Mg2Co3Ni3C2 (space group P-4m2) by MACE-MPA-0 (machine-learned potential) -> B0 159 GPa
Sn2Si3C4Ge (space group Cm), biaxial ε∥ = +1%, (001) plane by DFT-PBEsol -> E_strained − E_unstrained 1.775 meV per atom, average in-plane normal stress (+ tensile, − compressive) 2.292 GPa
Co3NiSi8 (space group C2/m), uniaxial strain ε = -1% along [100] by DFT-PBE -> a-axis length 12.48 Å, length of lattice vector b 3.800 Å, lattice parameter c 6.592 Å, ρ_calc 4.960 g/cm3, mean nearest-neighbour (NN) spacing 2.307 Å, minimum distance from Si to its nearest neighbors 2.295 Å
Sc6CdB2Sb (space group P4/mmm) by DFT-PBE -> DOS near EF (about ±0.2 eV) 0.735 states/eV per atom